First-principles data

We ran scalar-relativistic MP2 on an isolated pair of neutral Se and Sr atoms (lowest electronic state found, relative to the separate atoms) (remark: not checked against measurements) and found that its interatomic potential energy U(r) at r = 0.8 Å is 392.6 eV, its interatomic potential energy U(r) at r = 0.9 Å is 254.3 eV, its interatomic potential energy U(r) at r = 1 Å is 169.7 eV, its interatomic potential energy U(r) at r = 1.1 Å is 114.4 eV, its interatomic potential energy U(r) at r = 1.2 Å is 77.20 eV and its interatomic potential energy U(r) at r = 1.3 Å is 51.97 eV.
When the Ar + In system (two neutral atoms in free space) (most stable electronic state found, E = 0 for the dissociated atoms) is calculated with scalar-relativistic r2SCAN (remark: not checked against measurements), the interatomic potential energy U(r) at r = 3.25 Å is 0.010 eV.
We ran scalar-relativistic PBE0 on the Li + Ga system (two neutral atoms in free space) (most stable electronic state found, E = 0 for the dissociated atoms) (remark: not checked against measurements) and found that its interatomic potential energy U(r) at r = 1.3 Å is 6.736 eV, its interatomic potential energy U(r) at r = 1.4 Å is 4.697 eV, its interatomic potential energy U(r) at r = 1.5 Å is 3.218 eV, its interatomic potential energy U(r) at r = 1.6 Å is 2.145 eV, its interatomic potential energy U(r) at r = 1.8 Å is 0.830 eV and its interatomic potential energy U(r) at r = 2 Å is 0.001 eV.
When the Ne + Na system (two neutral atoms in free space) (most stable electronic state found, E = 0 for the dissociated atoms) is calculated with scalar-relativistic ωB97M-V (remark: not checked against measurements), the interatomic potential energy U(r) at r = 0.35 Å is 787.8 eV, the interatomic potential energy U(r) at r = 0.4 Å is 554.5 eV, the interatomic potential energy U(r) at r = 0.45 Å is 400.0 eV, the interatomic potential energy U(r) at r = 0.5 Å is 295.9 eV, the interatomic potential energy U(r) at r = 0.6 Å is 175.3 eV and the interatomic potential energy U(r) at r = 0.7 Å is 116.1 eV.
When an isolated pair of neutral Sc and Ru atoms (lowest electronic state found, relative to the separate atoms) is calculated with scalar-relativistic PBE0 (remark: not checked against measurements), the interatomic potential energy U(r) at r = 1.2 Å is 33.52 eV, the interatomic potential energy U(r) at r = 1.3 Å is 17.60 eV, the interatomic potential energy U(r) at r = 1.4 Å is 7.872 eV, the interatomic potential energy U(r) at r = 1.5 Å is 2.164 eV, the interatomic potential energy U(r) at r = 1.6 Å is -0.963 eV and the interatomic potential energy U(r) at r = 1.8 Å is -3.022 eV.
When an isolated pair of neutral Cl and Sr atoms (lowest electronic state found, relative to the separate atoms) is calculated with scalar-relativistic CCSD(T) (remark: not checked against measurements), the interatomic potential energy U(r) at r = 1.3 Å is 41.43 eV, the interatomic potential energy U(r) at r = 1.4 Å is 28.73 eV, the interatomic potential energy U(r) at r = 1.5 Å is 19.32 eV, the interatomic potential energy U(r) at r = 1.6 Å is 12.40 eV, the interatomic potential energy U(r) at r = 1.8 Å is 3.696 eV and the interatomic potential energy U(r) at r = 2 Å is -0.817 eV.
We ran scalar-relativistic ωB97M-V on the Cr + Mn system (two neutral atoms in free space) (most stable electronic state found, E = 0 for the dissociated atoms) (remark: not checked against measurements) and found that its interatomic potential energy U(r) at r = 0.2 Å is 11085.2 eV, its interatomic potential energy U(r) at r = 0.25 Å is 6754.8 eV, its interatomic potential energy U(r) at r = 0.3 Å is 4318.5 eV, its interatomic potential energy U(r) at r = 0.35 Å is 2903.9 eV, its interatomic potential energy U(r) at r = 0.4 Å is 2048.1 eV and its interatomic potential energy U(r) at r = 0.45 Å is 1493.2 eV.
We ran scalar-relativistic Hartree-Fock on an isolated pair of neutral F and Ru atoms (lowest electronic state found, relative to the separate atoms) (remark: not checked against measurements) and found that its interatomic potential energy U(r) at r = 1.1 Å is 30.88 eV, its interatomic potential energy U(r) at r = 1.2 Å is 18.12 eV, its interatomic potential energy U(r) at r = 1.3 Å is 9.949 eV, its interatomic potential energy U(r) at r = 1.4 Å is 4.909 eV, its interatomic potential energy U(r) at r = 1.5 Å is 1.718 eV and its interatomic potential energy U(r) at r = 1.6 Å is -0.621 eV.